Simulation summary

Calculations on the band of the Si-O stretch of O bonded to Hf and Si (mixed with the bend of OH bonded to Hf and Si; one mode per cell) at the reacting site after the step O-HfCl3* + Me2NNH2 → O-HfCl2(NHNMe2)* + HCl (earlier: HfCl4 binds at O-H and loses Cl as HCl) on hydroxylated (101) face of α-cristobalite SiO$_2$ with 4.9 OH nm⁻² present as single silanols (simulation cell of 1.6 nm²) with rev-vdW-DF2 (remark: the product may have lower forms) yield a mean length of the bonds involved in the stretch of 1.617 Å.
Calculations on the band of the symmetric Si-F stretch of F bonded to Mo and Si (one mode per cell) at the reacting site before the step F* + SiF3* → SiF4 (earlier: SiF4 dissociates at its bond to F) on bare Mo(110) (1.1 nm² cell) with DFT-PBEsol yield a mean length of the bonds involved in the stretch of 1.686 Å.
Calculations on the band of the C-H stretch of CH2 bonded to C and three Ru (the higher in wavenumber of 2 such; one mode per cell) at the reacting site after the step ZnEt* → Zn* + Et* (earlier: ZnEt2 dissociates at its bond to Et) on clean (0001) surface of ruthenium (simulation cell of 1.0 nm²) with rev-vdW-DF2 (remark: the product may have lower forms) yield a mean length of the bonds involved in the stretch of 1.161 Å.
With r2SCAN+rVV10, we obtain for the band of the Hf-O stretch of OH bonded to two Hf (mixed with the bend of OH bonded to two Hf; the higher in wavenumber of 2 such; one mode per cell) at the reacting site before the step O-H* + O-Hf(OH)3* → (O)2Hf(OH)2* + H2O (earlier: HfCl4 binds at O-H and loses Cl as HCl, then H2O replaces the grafted group's Cl with OH, releasing HCl (three times)) on hydroxylated monoclinic HfO$_2$($\bar{1}$11) slab carrying 2.3 bridging and 2.3 terminal OH groups per square nanometer (simulation cell of 1.3 nm²) a mean length of the bonds involved in the stretch of 2.080 Å and a bond-projected interatomic force constant in Cartesian coordinates of 9.8 eV/Å².
With DFT-PBEsol, we obtain for the band of the symmetric Si-H stretch of SiH2 bonded to Cl and Ge (one mode per cell) at the reacting site after the step SiH3Cl(g) → SiH2Cl* + H* (at neighbouring atoms of two dimers in one row (bare Si and bare Ge)) on bare Si(001)-2×1 (simulation cell of 2.4 nm²) (remark: the product may have lower forms) a mean length of the bonds involved in the stretch of 1.497 Å.
Calculations on the band of the C-O stretch of CO bonded to Mo (the 2nd highest in wavenumber of 3 such; one mode per cell) at the reacting site after the step Mo(CO)6 → Mo(CO)5* + CO* on clean (110) surface of tungsten (simulation cell of 1.1 nm²) with DFT-PBEsol (remark: the product may have lower forms) yield a mean length of the bonds involved in the stretch of 1.151 Å.
With r2SCAN+rVV10, we obtain for the band of the C-H stretch of CH bonded to two C (5 modes per cell) at the reacting site after the step O-H* + SiPh(OMe)3 → O-SiPh(OMe)2* + MeOH on hydroxylated α-Al$_2$O$_3$(0001) slab bearing 15.3 bridging OH per square nanometer of surface (simulation cell of 1.4 nm²) (remark: the product may have lower forms) a mean length of the bonds involved in the stretch of 1.086 Å and a bond-projected interatomic force constant in Cartesian coordinates of 31.9 eV/Å².
Calculations on the band of the Zr-O stretch of OH bonded to Zr (one mode per cell) at the reacting site after the step O-HfCl3* + H2O → O-HfCl2(OH)* + HCl (earlier: HfCl4 binds at O-H and loses Cl as HCl) on OH-terminated monoclinic ZrO$_2$($\bar{1}$11) (4.5 bridging OH nm⁻²) (simulation cell of 1.3 nm²) with rev-vdW-DF2 (remark: the product may have lower forms) yield a mean length of the bonds involved in the stretch of 2.088 Å.
Calculations on the band of the N-H stretch of weakly hydrogen-bonded NH bonded to two Si (2 modes per cell) at the reacting site after the step N-H* + N-Hf(NH2)3* → (N)2Hf(NH2)2* + NH3 (earlier: HfCl4 binds at N-H and loses Cl as HCl, then NH3 replaces the grafted group's Cl with NH2, releasing HCl (three times)) on (0001) surface of β-Si$_3$N$_4$ bearing 6.0 NH$_2$ and 6.0 NH per square nanometer (simulation cell of 1.5 nm²) with rev-vdW-DF2 (remark: the product may have lower forms) yield a mean length of the bonds involved in the stretch of 1.029 Å.
With r2SCAN+rVV10, we obtain for the band of the symmetric Hf-O stretch of O bonded to Hf and two Sn (mixed with the skeletal bend at Sn bonded to six O; one mode per cell) at the reacting site after the step HfCl4 → HfCl3* + Cl* on adsorbate-free rutile SnO$_2$(110) (simulation cell of 1.3 nm²) (remark: the product may have lower forms) a mean length of the bonds involved in the stretch of 2.034 Å, a bond-projected interatomic force constant in Cartesian coordinates of 9.7 eV/Å² and a share of the assigned vibration in the band of 32 %.
With r2SCAN+rVV10, we obtain for the band of the antisymmetric Al-C stretch of CH3 bonded to Al (mixed with the skeletal bend at Al bonded to two C and two O; one mode per cell) at the reacting site after the step O-H* + AlMe3 → O-AlMe2* + CH4 on amorphous InGaZnO$_4$ surface model (OH coverage = 6.9 nm⁻²) (simulation cell of 1.2 nm²) (remark: one small patch, and a learned potential made the glass; the product may have lower forms) a mean length of the bonds involved in the stretch of 1.967 Å, a bond-projected interatomic force constant in Cartesian coordinates of 11.5 eV/Å² and a share of the assigned vibration in the band of 64 %.
With rev-vdW-DF2, we obtain for the band of the symmetric Ir-N stretch of N bonded to two C and two Ir (mixed with the motion of the slab's own bonds; one mode per cell) at the reacting site before the step NMe2* + H* → HNMe2 (earlier: HNMe2 dissociates at a bond to H) on clean (111) surface of iridium (simulation cell of 1.0 nm²) a mean length of the bonds involved in the stretch of 2.137 Å.